Calculated properties

MnRhCoAl (P42/mmc) by DFT-HSE06 -> magnetic moment 1.3 μB/atom
AuCu2In2 (I4mm) by DFT (LDA) -> density of states within about 0.2 eV of the Fermi level 0.361 states/eV per atom
TaIr3Al2 (P4/mmm) by optB86b-vdW -> density of states within about 0.2 eV of the Fermi level 0.268 states/eV per atom
As5Ga7Sb2 (R3m, #160) by PET-OMAD-S+D3(BJ) (machine-learned potential) -> volume 24 Å³/atom
ClKO2 (Cmcm, #63) by DFT-HSE06 -> computed smallest direct gap 4.843 eV
AlAsGa5N5 (P3m1, #156), at 6 GPa by MS-PBEl -> computed band gap 0.0 eV
CNRb (Pmmn, #59) by DFT-r2SCAN -> static dielectric constant 4
MoRhTi2 (Pm-3m, #221) by DFT-r2SCAN -> formation energy -0.5 eV/atom
Br5ClRb2Zr (I4mm, #107) by PET-OMAD-S (machine-learned potential) -> volume 33 Å³/atom
RuZn7 (Fm-3m, #225), +1% uniaxial strain along [001] by DFT-r2SCAN -> density 8.404 g/cm³, mean distance to the nearest neighbour 2.680 Å, shortest distance from Ru to its first shell of neighbours 2.680 Å, longest distance from Ru to its first shell of neighbours 2.698 Å, mean transverse strain -0.348 %
MgNiO2 (P4/mmm, #123) by MACE-MPA-0 (machine-learned potential) -> bulk modulus 166 GPa
AgAl4Ni (P4/mmm, #123) by DFT-r2SCAN -> volume 17 Å³/atom